Within r2SCAN, N-site C (C_N) in Zr3InN [Cmcm] (1-in-6 replacement) is found to have a lattice constant a of 3.389 Å, a lattice constant b of 11.94 Å, a lattice constant c of 9.216 Å, a mean distance from the doped site to its 6 nearest neighbours of 2.299 Å and a change in volume per atom of 0.526 %.

The (100) surface of Fe4CoPdNi2 [I4mm] (7.2 Å film) was studied in r2SCAN, where its net moment equals 1.95 μB per atom.

MnNi3Te2Se2 [Cmm2] was studied in HSE06, where its theoretical band gap equals 0.00 eV.

La-site Hf (Hf_La) (3-fold site) in La5Ru2Zn [Fmmm] (1-in-20 replacement) was studied in HISS, where its density of states within about 0.4 eV of the Fermi level equals 0.733 states/eV per atom.